Computed values

r²SCAN gives AsGa$_{2}$N (#115) (remark: doubtful: it includes the strain energy of another functional's geometry) an energy relative to the composition-weighted average of GaAs and GaN in their F$\bar{4}$3m forms of 343.2 meV atom⁻¹.